{"formula": "TaTe2", "sg": "P-6m2", "xc": "rVV10", "enthalpy of formation [eV atom⁻¹]": -0.24}